Simulation summary

According to HSE12+SOC, WIr4Al3 (space group #123) has an electronic density of states near the Fermi level (within about 0.2 eV) of 0.114 states/eV per atom.
According to PBEsol, HfAl2 (space group #191) (in the unit cell of YAl2) has an electronic density of states near the Fermi level (within about 0.2 eV) of 0.466 states/eV per atom and an avg. Fermi velocity vF of 6.475 10⁵ m/s.
At the HSE06 level, Mo6RhAg (space group #200) shows an electronic density of states near the Fermi level (within about 0.2 eV) of 0.759 states/eV per atom.
At the HSE06 level, V3C (space group #63) shows an electronic density of states near the Fermi level (within about 0.2 eV) of 0.332 states/eV per atom.